Calculated properties

the saddle point for the gas-phase Al(CH$_{3}$)$_{2}$Cl + HBr → Al(CH$_{3}$)BrCl + CH$_{4}$ protonolysis reaction (reaction path with 2S+1 = 1) was studied in ωB97X-D3(BJ), where its magnitude of the imaginary frequency equals 666 cm-1 and its total Hirshfeld charge on the first reactant's atoms equals -0.08 e. Si replacing Nb in niobium trialuminide (space group I4/mmm) was studied in RPBE on r2SCAN geometries (remark: not checked against measurements), where its solution energy (against bulk Si and bulk Nb) equals 3.76 eV. Within rev-vdW-DF2, the band of the skeletal bend at Mo bonded to four O (mixed with the motion of the slab's own bonds; one mode per cell) at the reacting site after the step O-H* + O-MoO2Cl* → (O)2MoO2* + HCl (earlier: MoO2Cl2 binds at O-H and loses Cl as HCl) on OH/H-terminated Si(100)-(2×1) (one of each per dimer, all OH on the same side of the dimer row) (computational cell 1.2 nm² in area) (remark: not checked against measurements; the product may have lower forms; less sure, as it couples to atoms that were held) is found to have an infrared intensity (per cell, field normal to the surface) of 0.0 km/mol. Within r2SCAN-D4//rev-vdW-DF2, the sublimation 1/2 Ga2(C11H23NO3)2(Me)2(s) → GaC12H26NO3(g) (C11H23NO3 has SMILES COCCN(CC(C)(C)[O-])CC(C)(C)[O-]) (hypothetical P$\bar{1}$ molecular crystal with the packing of its Al counterpart, primitive cell with Z = 1) (remark: the same calculation in rev-vdW-DF2 missed its lab check on differences between like compounds) is found to have a static sublimation energy (no vibrations) of 160.4 kJ/mol and a sublimation enthalpy at 298 K of 154.8 kJ/mol. platinum dialuminide (space group Fm$\bar{3}$m) (fluorite structure, equibiaxial tensile strain in the (110) plane, relaxed along the plane normal) was studied in r²SCAN (remark: past the first instability in r2SCAN), where its strain normal to the plane (at 4% biaxial strain) equals -5.4 %, its strain normal to the plane (at 4.5% biaxial strain) equals -6.3 %, its strain normal to the plane (at 5% biaxial strain) equals -7.3 %, its strain normal to the plane (at 5.5% biaxial strain) equals -8.4 % and its strain normal to the plane (at 6% biaxial strain) equals -9.7 %. Within PBEsol + non-self-consistent spin-orbit coupling on rescaled r2SCAN geometries, an isolated [001] nanowire with a diameter of 0.77 nm, made of diplatinum silicide (space group I4/mmm) (18-atom Pt$_{12}$Si$_{6}$ repeat unit, axial transport at 300 K) (remark: not checked against measurements; run without spin, though it may be magnetic) is found to have a ballistic conductance (Fermi level shifted by -0.2 eV) of 0.410 G₀, a ballistic conductance (Fermi level shifted by -0.1 eV) of 1.75 G₀, a ballistic conductance (Fermi level shifted by +0.1 eV) of 2.30 G₀ and a ballistic conductance (Fermi level shifted by +0.2 eV) of 1.97 G₀. Within binary-encounter-Bethe (BEB) theory on G0W0 levels//ωB97X-D3(BJ), gaseous Pd(allyl)(NH2) (name: (allyl)(amido)palladium) (remark: not checked against measurements) is found to have an electron-impact ionization rate coefficient (Maxwellian electrons, kT = 2 eV) of 9.5e-16 m³/s, an electron-impact ionization rate coefficient (Maxwellian electrons, kT = 3 eV) of 5.9e-15 m³/s, an electron-impact ionization rate coefficient (Maxwellian electrons, kT = 5 eV) of 3.1e-14 m³/s and an electron-impact ionization rate coefficient (Maxwellian electrons, kT = 10 eV) of 1.4e-13 m³/s. Te replacing P in ordered Ga$_{0.75}$Al$_{0.25}$P (space group P$\bar{4}$3m) (chemically ordered alloy) was studied in HSE06 + a hydrogenic model with r2SCAN's band mass (remark: this method missed its lab check), where its transition level above valence band (+1/0) equals 2.25 eV and its transition level below conduction band (+1/0) equals 0.04 eV. An In atom (with a share of the trapped electrons; neighbours O at 2.17, 2.24, 2.26, 2.27 and 2.31 Å; nearest metal In at 3.09 Å; 1.74 Å from the defect) at an O vacancy (charge 0; the missing O was bonded to 2 In and 1 Ga; nearest metals In at 1.7 Å, In at 1.9 Å, Ga at 2.6 Å, Ga at 3.1 Å and Ga at 3.4 Å) in In-Ga-Zn oxide (amorphous, 3:2:1 metal atomic ratio) was studied in r²SCAN (remark: a learned potential made the glass), where its gain of s electrons in the atom's sphere (relative to the same atom without the defect) equals 0.09. Within ωB97M-V//PBE0-D3(BJ), the gas-phase reaction Ca(Me-amd)2 + H2O → Ca(OH)(Me-amd) + HMe-amd (Me-amd: N,N'-dimethylacetamidinato) (remark: not checked against measurements) is found to have a Gibbs energy of reaction at 298 K and 1 bar of 20 kJ/mol, a Gibbs energy of reaction at 500 K and 1 bar of 9 kJ/mol and a Gibbs energy of reaction at 700 K and 1 bar of -2 kJ/mol. Within r2SCAN+rVV10, a ($\bar{2}$01)-oriented freestanding β-Ga$_{2}$O$_{3}$ (C2/m) film 6 cation layers thick (p(2×1), on each face 1 O each exchanged for 2 Cl per 45 Å² cell, hkl on a = 12.2, b = 3.0, c = 5.8 Å) (remark: not checked against measurements) is found to have a mean bond length in cation layer 1 (counted from the surface, mean of both faces) of 1.950 Å, a mean bond length in cation layer 2 (counted from the surface, mean of both faces) of 1.955 Å and a mean bond length in cation layer 3 (counted from the surface, mean of both faces) of 1.933 Å. interstitial O near the interface of orthorhombic Hf0.5Zr0.5O2(100) on amorphous Al2O3 (0.6 Å into the orthorhombic Hf0.5Zr0.5O2 from interface 1, bonded to 1 Al + 1 Hf + 1 O + 1 Zr at charge +2, bonded to 1 Al + 1 Hf + 1 Zr at charge -2) was studied in TASK (remark: one site in one model; a metastable level in HSE06; the defect moves or rebonds away from this site; the same calculation in HSE06 missed its lab check), where its transition level above valence band of orthorhombic Hf0.5Zr0.5O2 (+2/+1) equals 0.68 eV, its transition level above valence band of orthorhombic Hf0.5Zr0.5O2 (0/-1) equals 1.54 eV and its transition level above valence band of orthorhombic Hf0.5Zr0.5O2 (-1/-2) equals 1.48 eV. Within r2SCAN+rVV10, 4-layer GaS with stacking sequence AbbA-BccB-CaaC-BccB (registry given bottom first, anions in caps) (remark: not checked against measurements) is found to have an interlayer binding energy (per interface) of 15.56 meV/Å², an electrostatic potential step (vacuum above minus below) of -10.4 mV and an out-of-plane 2D polarization (positive upward) of -0.092 pC/m. aqueous OH⁻ cleaving the Si-Si bond of SiF$_{3}$-SiH$_{2}$BH$_{3}$⁻ (boron-doped Si, cluster model) (with 3 extra explicit water molecules and 1 M etchant, via an associative route) was studied in r2SCAN-D4/SMD//B3LYP-D4 (remark: this method missed its lab check; continuum solvation is poor at so high a charge), where its Gibbs energy of the reactant complex relative to the separated reactants (25 °C) equals 32.5 kJ/mol, its Gibbs energy of the intermediate relative to the separated reactants (adduct, 25 °C) equals -28.9 kJ/mol, its Gibbs energy of the second transition state relative to the separated reactants (Si-Si breaks and H transfer, 25 °C) equals 86.4 kJ/mol and its Gibbs energy of the product complex relative to the separated reactants (25 °C) equals -148.6 kJ/mol. An O atom (bonded to 2 Ga and 1 Zn; 3.14 Å from the defect) at an O vacancy (charge 0; the missing O was bonded to 1 In and 2 Zn; nearest metals Zn at 1.6 Å, Zn at 1.6 Å, In at 2.1 Å, Zn at 2.8 Å and In at 3.0 Å) in In-Ga-Zn oxide (amorphous, 1:1:2 metal atomic ratio) was studied in r²SCAN (remark: not checked against measurements; a learned potential made the glass; with the core hole its sign may differ), where its initial-state O 1s binding-energy shift (relative to its element's mean in the defect-free film) equals -0.01 eV and its initial-state O 1s binding-energy shift (relative to the same atom without the defect) equals -0.05 eV. Within r2SCAN ΔSCF on HSE06 geometries, a Ga atom (bonded to 3 N at 1.96 to 2.00 Å; 0.0 Å from the defect's centre; 0.7 Å into the GaN from the interface at the Ga face (0001) of GaN) at a Ga dangling bond (backed by three N) (charge 0; spin moment 1 μB; 0.7 Å into the GaN from the interface at the Ga face (0001) of GaN) in a stack of SiO$_{2}$/GaN structure with polar interfaces (remark: atoms' shifts narrowly missed their lab check; one small model of the interface; the mean of any spin-split line) is found to have a core-level Ga 2p binding-energy shift (relative to the same atom without the defect) of 0.08 eV. CH$_{3}$CH$_{2}$I adsorbed on Ru(0001) with a precoverage of 2.0 CH$_{2}$CHCHCH$_{2}$ nm⁻² (slab area 1.02 × 10⁻¹⁴ cm² per cell) was studied in rev-vdW-DF2, where its net Bader charge on the adsorbate equals 0.02 e, its work function change on adsorption equals -0.39 eV and its highest harmonic wavenumber of the adsorbate equals 3040 cm-1. Within r2SCAN molecular dynamics, a primary Ga recoil in gallium antimonide (space group F$\bar{4}$3m) (struck atom coordinated to 4 Sb, 144 atoms per cell, 0 K, momentum transfer along [1 1 0.17], 28° off the direction to a bonded atom, Ga lying 4.3 Å downrange at a lateral offset of 0.5 Å) (remark: not checked against measurements) is found to have a threshold displacement energy (for any lasting damage) of 11.4 eV and a threshold displacement energy (for a Frenkel pair, not necessarily of the struck atom) of 11.4 eV. The reaction O-Ge(OEt)3* + H2O → O-Ge(OH)(OEt)2* + EtOH (co-reactant's ligand exchange; following O-H* + Ge(OEt)4 → O-Ge(OEt)3* + EtOH; the grafted Ge is bonded to one O of the surface) on α-cristobalite SiO$_{2}$(101) slab with 4.9 single Si–OH groups per square nanometer of surface (simulation box cross-sectional area: 1.63 nm2) was studied in transition-state theory on HSE06-D3(BJ)//r2SCAN+rVV10 with a CCSD(T) cluster correction (remark: r2SCAN+rVV10 missed its lab check on barriers; a higher saddle may lie on the way), where its log10 of the rate constant of crossing the barrier in s⁻¹ (from the adsorbed state, 300 °C) equals 2.3 and its log10 of the rate constant of crossing the barrier in s⁻¹ (from the adsorbed state, 400 °C) equals 3.6. Within rev-vdW-DF2 on r2SCAN+rVV10 geometries, one Re atom on free-standing monolayer 1H-MoS2 with two neighbouring empty S columns (remark: the same calculation in r2SCAN+rVV10 missed its lab check) is found to have an energy relative to the free atom (at the transition state for passing through) of -4.15 eV. The reaction H2O(g) + Cl* → OH* + HCl(g) (exchange with a surface group; the molecule's H atom bonds to the surface group's Cl atom, and the rest of the molecule stays on the surface) at a surface Al atom on otherwise clean AlN(10-10) (a neighbouring N bears H, 1.23 nm² cell) was studied in transition-state theory on r2SCAN+rVV10 (remark: not checked against measurements; a barrierless path may exist; the products lie above the transition state; the saddle may be that of another motion), where its log10 of the rate of crossing the barrier in s⁻¹ (from the gas at 1 Torr, per free site, 1100 °C) equals 2.1, its log10 of the rate of crossing the barrier in s⁻¹ (from the gas at 1 Torr, per free site, 1350 °C) equals 2.3 and its log10 of the rate of crossing the barrier in s⁻¹ (from the gas at 1 Torr, per free site, 1600 °C) equals 2.5. a Si-site vacancy close to the interface of a HfO$_{2}$/SiO$_{2}$ bilayer on Si(110) (6.5 Å into the Si from interface 4, the lower (110) face of Si against SiO2, at a site bonded to 4 Si) was studied in HSE06 (remark: one site in one model), where its net spin moment (charge state 0) equals 0.00 μB and its shortest distance across the vacancy, Si-Si (charge state 0) equals 2.82 Å. Within r²SCAN, a Zn atom (bonded to 4 O at 1.91 to 2.07 Å) in a-InZnO (In:Zn = 2:1) (pristine, quenched model 4) (remark: such values missed their lab check; a learned potential made the glass) is found to have a quadrupole coupling C_Q of ⁶⁷Zn of -23.6 MHz and a field-gradient asymmetry η of 0.74. A Si–Hf defect pair (Si$_{\mathrm{Zr}}$–Hf$_{\mathrm{Zr}}$) in monoclinic zirconia (space group P2$_{1}$/c) (charge -1, C1 symmetry, local vibrational mode: the 2nd highest of 2, mainly a stretch of O-Si) was studied in PBEsol at r2SCAN's lattice (remark: its lab check passed, but had no case like this; may lie within the host's longitudinal optical band), where its harmonic wavenumber equals 802 cm-1.